DFT results

When GdWO4Cl (#12) (at T = 300 K) is calculated with r²SCAN, the 50% thermal conductivity accumulation frequency is 38 cm^-1 and the 90% thermal conductivity accumulation frequency is 195 cm^-1.

When Rb2Ni3S4 (rubidium nickel sulfide) (#69) (at T = 600 K) is calculated with r²SCAN, the 50% quantile of the κL-weighted phonon frequency distribution for a 100 nm grain size is 65 cm^-1 and the 90% quantile of the κL-weighted phonon frequency distribution for a 100 nm grain size is 177 cm^-1.

We ran HSE06 + SOC on n-type conduction in Cu4SiP8 (#88) and found that its peak thermoelectric power factor per relaxation time at 300 K is 25 ×10¹⁰ W/(m K² s), its peak thermoelectric power factor per relaxation time at 600 K is 52 ×10¹⁰ W/(m K² s) and its peak thermoelectric power factor per relaxation time at 900 K is 65 ×10¹⁰ W/(m K² s).

When n-type conduction in LiAuF4 (lithium tetrafluoroaurate) (#15) is calculated with r2SCAN + SOC, the thermoelectric power (TEP) at 600 K with doping of 1e+18 per cubic centimetre is -842 μV K⁻¹, the thermoelectric power (TEP) at 600 K with doping of 1e+19 per cubic centimetre is -643 μV K⁻¹, the thermoelectric power (TEP) at 600 K with doping of 1e+20 per cubic centimetre is -445 μV K⁻¹ and the thermoelectric power (TEP) at 600 K with doping of 1e+21 per cubic centimetre is -247 μV K⁻¹.

When Y2HfO5 (Cmcm) is calculated with r²SCAN, the volume per atom is 16 Å^3/atom.

We ran r²SCAN on MgZn2CrN4 (magnesium zinc chromium nitride) (#31) and found that its valence-band Fröhlich constant is 1.00, its binding energy of the hole polaron is 74 meV, its m_pol (holes) is 1.4 m_e and its ⟨ħω_LO⟩ is 72 meV.

When Ba2ZnAsN (#11) is calculated with r2SCAN + SOC (remark: The undoped crystal's own electrons and holes change the coefficient by 10 μV/K or more up to 10¹⁸ per cm³ at 900 K, and the second set's often at heavier doping and lower temperature too. Those values hang on the gap, and on giving electrons and holes the same relaxation time. r2SCAN usually makes a gap too narrow. HSE06 gives these bands a gap of 1.31 eV), the thermopower S (undoped, T = 600 K) is 295 μV K⁻¹ and the thermopower S (undoped, T = 900 K) is 178 μV K⁻¹.

We ran HSE06 + SOC on electrons in LuPt2B (P6222) and found that its peak thermoelectric power factor per relaxation time at 300 K is 4.9 ×10¹⁰ W/(m K² s), its peak thermoelectric power factor per relaxation time at 600 K is 15 ×10¹⁰ W/(m K² s) and its peak thermoelectric power factor per relaxation time at 900 K is 23 ×10¹⁰ W/(m K² s).

When Cd2Sn2Sb3As (#5) (at T = 600 K) is calculated with r2SCAN+rVV10, the 100 × F_cubic/F_harmonic at classical thermal displacements is 28, the percentage contribution of four-phonon processes to the scattering of heat-carrying phonons is 28 and the coherences' conductivity κC as a percentage of total lattice thermal conductivity is 6.

When PtSnS4 (platinum tin sulfide) (#12) (at T = 300 K) is calculated with r2SCAN+rVV10, the lattice thermal conductivity along the a axis within a single 100 nm grain is 1.5 W/(m·K), the lattice contribution to the thermal conductivity along b within one grain of size 100 nm is 20 W/(m·K) and the lattice thermal conductivity along the c axis within a single 100 nm grain is 16 W/(m·K).

We ran HSE06 + SOC on Ca3SnH2 (Cmcm) and found that its undoped conductivity σ along lattice vector c divided by scattering time τ at 300 K is 0.00011 ×10¹⁸ per Ω m s, its undoped conductivity σ along lattice vector c divided by scattering time τ at 600 K is 0.050 ×10¹⁸ per Ω m s and its undoped conductivity σ along lattice vector c divided by scattering time τ at 900 K is 0.56 ×10¹⁸ per Ω m s.

When CaMg2SbAs (#156) is calculated with r2SCAN+rVV10, the cv at 298 K is 0.409 J/(g K).

When p-type carriers in Y2S3 (diyttrium trisulfide) (#62) is calculated with r2SCAN + SOC (remark: The undoped crystal's own electrons and holes change the coefficient by 10 μV/K or more up to 10¹⁸ per cm³ at 900 K, and the second set's often at heavier doping and lower temperature too. Those values hang on the gap, and on giving electrons and holes the same relaxation time. r2SCAN usually makes a gap too narrow. HSE06 gives these bands a gap of 1.44 eV), the maximum power factor per unit relaxation time (PF/τ) for Seebeck magnitudes ≥ 100 μV/K at 300 K is 5.7 ×10¹⁰ W/(m K² s).

We ran r²SCAN on Li4Ca2MgSi2N6 (#12) (at T = 300 K) and found that its κ_lat (a axis) is 7.1 W/(m·K), its lattice thermal conductivity along the b axis is 7.0 W/(m·K) and its lattice part of the thermal conductivity along c is 7.3 W/(m·K).

We ran HSE06 + SOC on p-type carriers in BiS2 (bismuth disulfide) (#12) and found that its thermoelectric power (TEP) at 600 K with doping of 1e+18 per cubic centimetre is 640 μV K⁻¹, its thermoelectric power (TEP) at 600 K with doping of 1e+19 per cubic centimetre is 443 μV K⁻¹, its thermoelectric power (TEP) at 600 K with doping of 1e+20 per cubic centimetre is 254 μV K⁻¹ and its thermoelectric power (TEP) at 600 K with doping of 1e+21 per cubic centimetre is 93 μV K⁻¹.

When GaAl3As4 (gallium aluminum arsenide) (#215) is calculated with r²SCAN, the highest electromechanical coupling k² in the thickness-shear mode is 0.2 %, the largest effective e31 of a substrate-clamped film is 0.11 C/m² and the maximum thin-film energy harvesting figure of merit is 0.1 GPa.